r2SCAN+rVV10 gives a free-standing (111) film of 6 cation layers cut from monoclinic (P21/c) Hf0.5Zr0.5O2 (Hf and Zr in alternate planes, bare, doped with 1 Si for Hf per 49 Å² cell, dopants in the second cation layer) (remark: not checked against measurements) a site-averaged silicon effective coordination number of 4.0, a mean Si bond distance of 1.655 Å, an average net Bader charge per Si atom of 3.20 e and an average change in bond vectors far from the dopants of 0.03 Å.